First-principles data

DFT-PBE gives orthorhombic NaGaTi2O6 (space group Amm2) (compare: mixture) a volume in PBE of 12.59 Å³ per atom and a formation energy in PBE of -2.537 eV per atom.